Simulation summary

## SbP5 (Cm), germanium-for-phosphorus substitution (GeP) (site 2 of 5), 1 in 30
r2SCAN+D3(BJ) results
substitution energy: -0.03 eV